Simulation summary

hybrid DFT (HSE06) gives an O vacancy (charge +1; the missing O was bonded to 2 Ga and 1 Zn; nearest metals Ga at 1.8 Å, Zn at 2.0 Å, Ga at 2.6 Å, Ga at 3.0 Å and Zn at 3.5 Å) in amorphous InGaZnO4 (cooled at 3 K/ps) (remark: not checked against measurements; a learned potential made the glass) an energy relative to the mean of the two neighbouring charge states (positive if this form is never stable) of 1.63 eV. hybrid DFT (HSE06) gives an O vacancy (charge +1; the missing O was bonded to 3 In and 1 Zn; nearest metals Zn at 2.0 Å, In at 2.1 Å, In at 2.6 Å, In at 3.1 Å and Zn at 3.6 Å) in amorphous In-Ga-Zn oxide (In:Ga:Zn = 4:2:3) (remark: not checked against measurements; a learned potential made the glass; it may ionize in a larger cell) an energy relative to the mean of the two neighbouring charge states (positive if this form is never stable) of 0.98 eV.